Computed values

Within HSE06 (partly with r2SCAN force constants) + T-matrix and Boltzmann transport, Pt on Ga's site in ZnInGaO4 in R3m (ordered model, neutral, 1 unpaired electron, 1e20 defects/cm³, averaged over directions) (remark: the same calculation in r2SCAN missed its lab check; leaves out scattering by the defect's spin or reorientation; the real, disordered material conducts heat much less well) is found to have a phononic thermal conductivity kph at 200 K of 25.7 W m-1 K-1, a phononic thermal conductivity kph at 400 K of 12.6 W m-1 K-1 and a phononic thermal conductivity kph at 600 K of 8.55 W m-1 K-1.
Within HSE06 (partly with r2SCAN force constants) + T-matrix and Boltzmann transport, the H interstitial in rutile germanium dioxide (charge state +1, free-carrier scattering neglected, defect concentration 1 × 10²⁰ cm⁻³, directionally averaged) (remark: the same calculation in r2SCAN missed its lab check on dopants that give free carriers; the defect's scattering is probably a little low) is found to have a phononic thermal conductivity kph at 200 K of 82.1 W m-1 K-1, a phononic thermal conductivity kph at 400 K of 34.3 W m-1 K-1 and a phononic thermal conductivity kph at 600 K of 21.9 W m-1 K-1.